With r2SCAN, we obtain for Pd4Sn6Y (space group I-42m) an ε′(633 nm) of 1.1 and an optical dielectric constant (imaginary part, 633 nm) of 20.
With r2SCAN+rVV10, we obtain for C2Cl6S7 (space group P-1) an energy spacing of the two uppermost valence bands of 0.00 eV.
Calculations on ClO4PU (space group Cmcm) with r2SCAN+U yield a U magnetic moment of 1.68 μB.
With r2SCAN shifted to the HSE06 gap+SOC, we obtain for BiNa5Te4 (space group Immm) a refractive index n (λ → ∞) of 2.81, a clamped-ion dielectric permittivity ε(∞) of 7.91, an index of refraction n for 589 nm light of 3.30, an optical birefringence (λ → ∞) of 0.199, a refractive-index anisotropy at 589 nm of 0.275 and an absorption threshold for vertical transitions at α = 1 μm⁻¹ of 1.46 eV.
With r2SCAN, we obtain for AgCoIO6 (space group C2) a 4d orbital population per Ag atom (occupied states) of 9.5, a VBM-referenced center of mass of the occupied Ag 4d partial DOS of -2.54 eV, a 3d orbital population per Co atom (occupied states) of 7.1, a VBM-referenced center of mass of the occupied Co 3d partial DOS of -1.92 eV, a 5p orbital population per I atom (occupied states) of 1.5 and a VBM-referenced center of mass of the occupied I 5p partial DOS of -7.21 eV.
With r2SCAN, we obtain for Au3Pt (space group P-6m2) a volume of 16.9 A^3/atom.
Calculations on LaUO2Cl2 (space group P4mm) with r2SCAN+U yield a computed bandgap of 1.13 eV.
Calculations on Cs4O5Rh (space group I4) with r2SCAN yield a volume of 23.0 A^3/atom.
Calculations on Mg6IrZn (space group I4/mmm) with r2SCAN yield a 5d orbital population per Ir atom (occupied states) of 8.8, an occupied Ir 5d band center relative to the Fermi level of -2.40 eV, a 3d orbital population per Zn atom (occupied states) of 10 and an occupied Zn 3d band center relative to the Fermi level of -7.83 eV.
With r2SCAN, we obtain for the 119Sn Mössbauer effect in Ba2Ga5Sn3 (space group P-4m2) a ⟨δ⟩ relative to CaSnO3 or SnO2 of 2.16 mm/s.
With r2SCAN, we obtain for BiRh2Sn (space group Pmc21) a mean interband ε″ (800–2500 nm) of 32.
Calculations on AsCdPSn (space group I212121) with HSE06 yield a computed bandgap of 0.75 eV.